Computed values

[r2SCAN+rVV10] β-Si3N4(0001) with 6.0 NH2 and 6.0 NH per nm², band of the wag of NH2 bonded to Hf and Si (one mode per cell) at the reacting site before the step N-Hf(NH2)(NMe2)2* + NH3 → N-Hf(NH2)2(NMe2)* + HNMe2 (earlier: Hf(NMe2)4 binds at N-H and loses NMe2 as HNMe2, then NH3 replaces the grafted group's NMe2 with NH2, releasing HNMe2), 1.5 nm² cell (remark: not checked against measurements): infrared intensity (per cell, field normal to the surface) = 25 km/mol
[DFT-PBEsol] hydroxylated (101) face of α-cristobalite SiO₂ with 4.9 OH nm⁻² present as single silanols, band of the Hf-O stretch of O bonded to Hf and Mg (mixed with the Mg-O stretch of O bonded to Hf and Mg; one mode per cell) at the reacting site after the step Mg-O-H* + HfCl4 → Mg-O-HfCl3* + HCl (earlier: MgCp2 binds at O-H and loses Cp as CpH, then H2O replaces the grafted group's Cp with OH, releasing CpH), cell covering 1.6 square nanometres (remark: not checked against measurements; the product may have lower forms): infrared intensity (per cell, field normal to the surface) = 93 km/mol
[rev-vdW-DF2] hydroxylated monoclinic HfO₂(1̄11) with terminal and bridging OH densities of 2.3 and 2.3 nm⁻² respectively, band of the Hf-O stretch of OH bonded to two Hf (mixed with the bend of OH bonded to two Hf; 2 modes per cell) at the reacting site after the step O-H* + TaCl5 → O-TaCl4* + HCl, cell covering 1.3 square nanometres (remark: not checked against measurements; the product may have lower forms; less sure, as it couples to atoms that were held): infrared intensity (per cell, field normal to the surface) = 26 km/mol
[DFT-PBEsol] hydroxylated hexagonal La2O3(0001), with 10.0 OH per nm², band of the Si-O stretch of O bonded to three La and Si (mixed with the symmetric La-O stretch of O bonded to three La and Si; one mode per cell) at the reacting site after the step O-H* + SiMe3(NMe2) → O-SiMe3* + HNMe2, 1.2 nm² cell (remark: not checked against measurements; one of several forms of this termination; the product may have lower forms): infrared intensity (per cell, field normal to the surface) = 170 km/mol
[DFT-PBEsol] otherwise H-covered Si(111), band of the antisymmetric Ge-H stretch of GeH3 bonded to Si (4 modes per cell) at the reacting site after the step Ge2H6(g) → GeH3* + GeH3* (at two neighbouring top atoms (bare Si and bare Si)), 1.2 nm² cell (remark: not checked against measurements; the product may have lower forms; rough, from few k-points): infrared intensity (per cell, summed over both in-plane directions) = 660 km/mol
[DFT-PBEsol] (2×1)-O on Mo(110), 0.5 ML, threefold hollow adsorption, band of the rock of CH3 bonded to Si (mixed with the antisymmetric Si-C stretch of CH3 bonded to Si; the 3rd highest in wavenumber of 3 such; 3 modes per cell) at the reacting site after the step SiMe3(NMe2) → SiMe3* + NMe2*, cell covering 1.1 square nanometres (remark: not checked against measurements; the product may have lower forms): infrared intensity (per cell, field normal to the surface) = 0.0 km/mol
[DFT-PBEsol] hydroxyl-covered (0001) face of alpha-Al₂O₃ with 15.3 bridged OH groups/nm², band of the O-H stretch of weakly hydrogen-bonded OH bonded to two Al (the higher in wavenumber of 2 such; one mode per cell) at the reacting site before the step O-SiMe3* + Al2Me6 → O-Al2Me5* + SiMe4 (earlier: SiMe3(NMe2) binds at O-H and loses NMe2 as HNMe2), cell covering 1.4 square nanometres (remark: not checked against measurements): infrared intensity (per cell, field normal to the surface) = 59 km/mol
[DFT-PBEsol] uncovered (111) face of rhodium, band of the antisymmetric C-H stretch of CH3 bonded to O (2 modes per cell) at the reacting site before the step OMe* + H* → MeOH (earlier: MeOH dissociates at a bond to H), cell covering 1.0 square nanometres (remark: not checked against measurements): infrared intensity (per cell, field normal to the surface) = 0.0 km/mol
[DFT-PBEsol] uncovered (110) face of tungsten, band of the symmetric C-H stretch of CH2 bonded to C and Ru (2 modes per cell) at the reacting site after the step Ru(dmbd)(CO)3 → Ru(dmbd)(CO)2* + CO* (dmbd = 2,3-dimethylbutadiene), cell covering 1.1 square nanometres (remark: not checked against measurements; the product may have lower forms): infrared intensity (per cell, field normal to the surface) = 4.7 km/mol
[r2SCAN+rVV10] uncovered (111) face of iridium, band of the skeletal bend at CH bonded to two C and Ru (the higher in wavenumber of 2 such; one mode per cell) at the reacting site after the step Ru(EtCp)2 → C14H17Ru* + H* (Ru(EtCp)2 dissociates at a C-H bond of an ethyl's CH3), cell covering 1.0 square nanometres (remark: not checked against measurements; the product may have lower forms): infrared intensity (per cell, field normal to the surface) = 0.1 km/mol
[rev-vdW-DF2] uncovered (111) face of copper, band of the skeletal bend at N bonded to two C and two Cu (mixed with the rock of CH3 bonded to N; the higher in wavenumber of 2 such; one mode per cell) at the reacting site after the step SiMe3(NMe2) → SiMe3* + NMe2*, cell covering 0.9 square nanometres (remark: not checked against measurements; the product may have lower forms): infrared intensity (per cell, field normal to the surface) = 0.2 km/mol
[DFT-PBEsol] amorphous InGaZnO4 with 6.9 OH per nm², band of the Si-H stretch of SiH2 bonded to N and O (the higher in wavenumber of 2 such; one mode per cell) at the reacting site before the step O-SiH2(NHtBu)* + H2O → O-SiH2(OH)* + tBuNH2 (earlier: SiH2(NHtBu)2 binds at O-H and loses NHtBu as tBuNH2), 1.2 nm² cell (remark: not checked against measurements; one small patch, and a learned potential made the glass; rough, from few k-points): infrared intensity (per cell, summed over both in-plane directions) = 53 km/mol
[DFT-PBEsol] Ge(100)-(2×1) surface made up of H–Ge–Ge–SH dimers with all SH groups on one side of the row, band of the antisymmetric deformation of CH3 bonded to N (12 modes per cell) at the reacting site after the step S-H* + Hf(NMe2)4 → S-Hf(NMe2)3* + HNMe2, cell covering 1.3 square nanometres (remark: not checked against measurements; the product may have lower forms; rough, from few k-points): infrared intensity (per cell, summed over both in-plane directions) = 99 km/mol
[DFT-PBEsol] AlN(101̄0) surface with each top-layer Al capped by one NH₂ and each top-layer N by one H, band of the Hf-N stretch of NH bonded to Al and Hf (mixed with the Hf-N stretch of NH2 bonded to Hf; one mode per cell) at the reacting site before the step N-H* + N-Hf(NH2)3* → (N)2Hf(NH2)2* + NH3 (earlier: HfCl4 binds at N-H and loses Cl as HCl, then NH3 replaces the grafted group's Cl with NH2, releasing HCl (three times)), cell covering 0.9 square nanometres (remark: not checked against measurements; another conformer than in r2SCAN+rVV10; less sure, as it couples to atoms that were held; rough, from few k-points): infrared intensity (per cell, summed over both in-plane directions) = 110 km/mol
[r2SCAN+rVV10] clean monoclinic ZrO₂(1̄11) surface, band of the C-H stretch of CH3 bonded to N (the lower in wavenumber of 2 such; one mode per cell) at the reacting site after the step SiMe3(NMe2) → SiMe3* + NMe2*, cell covering 1.3 square nanometres (remark: not checked against measurements; the product may have lower forms): infrared intensity (per cell, field normal to the surface) = 11 km/mol
[DFT-PBEsol] clean Si0.5Ge0.5(001)-2×1, band of the Si-Si stretch of SiH2 bonded to C and Si (mixed with the motion of the slab's own bonds; one mode per cell) at the reacting site after the step SiH3CH3(g) → SiH2CH3* + H* (at the two atoms of one dimer (bare Si and bare Si)), 2.5 nm² cell (remark: not checked against measurements; the product may have lower forms; rough, from few k-points): infrared intensity (per cell, summed over both in-plane directions) = 0.3 km/mol